First-principles data

[DFT-r2SCAN] cubic GaAs, gallium-site tantalum, q = +1, 1 unpaired spin: distance from Ta to As (the 4 nearest As) = 2.50 Å